Q: What does r²SCAN give for chalcopyrite As2CdSi(103)?
A: The surface energy is 0.76 J/m2.

Q: What does Meep, on r²SCAN give for ThFe2Ge2 (I4/mmm)?
A: The wire-grid extinction ratio at 365 nm is 28.6 dB and the wire-grid transmittance at 365 nm is 65 %.

Q: What does r²SCAN give for FeGaMn (P3m1, trigonal)?
A: The shear modulus is 57 GPa and the Young's modulus is 151 GPa.

Q: What does r²SCAN give for AlO3Sc perovskite?
A: The lattice thermal conductivity in its best direction at 300 K by the Boltzmann equation in r2SCAN is 12.61 W/(m K).

Task: estimate the r²SCAN result for Fe2Co3Ga (P-3m1).
Answer: ratio of the second-greatest to the greatest of the three principal plasma energies 1, share of sunlight that a flat surface absorbs 40 %, transmittance of daylight through a film 10 nm thick 20 %, plasmonic quality −ε1/ε2 at 633 nm 0.21, reflectance at 633 nm 61 % and contrast of the reflectance between polarisations at 633 nm 2 points

Q: What does r²SCAN give for HfNTi2 (C2/m, monoclinic)?
A: The shear modulus is 93 GPa and the Young's modulus is 233 GPa.

Task: estimate the r²SCAN+U result for pyrochlore Lu2O7V2 (Fd-3m, cubic).
Answer: lowest optical vibration at Γ 35 cm⁻¹

Q: What does r²SCAN give for the (11-2) surface of Ho2Al3Si2 (C2/m)?
A: The surface energy is 1.15 J/m2.

Q: What does the Bethe-Salpeter equation for an X-ray absorption spectrum (on r²SCAN's bands) give for 6H-SiC (P63mc)?
A: The cross-section at the first peak of the C K edge by the Bethe-Salpeter equation is 2.00 Mb.

Task: estimate the r²SCAN+D4 result for GeTe(010) (Cmcm, orthorhombic).
Answer: surface energy 0.14 J/m2

Task: estimate the r²SCAN+rVV10 result for the (0001) surface of Bi2Ge2S5 (P-3m1).
Answer: surface energy 0.14 J/m2

Q: What does r²SCAN give for MnMoV4 (P4/mmm, tetragonal)?
A: The formation energy is -0.10 eV/atom.

Q: What does r²SCAN+rVV10 give for INSr2(10-14) (R-3m, rhombohedral)?
A: The ionization energy is 3.47 eV.

Task: estimate the PBEsol result for YB2C2 (P4/mbm).
Answer: logarithmic mean energy of the phonons that couple 38.2 meV, London penetration depth without defects 45 nm, coherence length without defects 700 nm, spread of the superconducting gap over the Fermi surface 31 % and product of λ and the phonons' mean square energy 1240 meV²

Q: What does r²SCAN give for AuInTe2(100) (I-42d, tetragonal) (remark: perhaps lowered by a distortion)?
A: The surface energy is 0.21 J/m2.

Q: What does r²SCAN give for CsHoO2 (P63/mmc, hexagonal)?
A: The lattice thermal conductivity in its best direction at 300 K by the Boltzmann equation in r2SCAN is 8.91 W/(m K).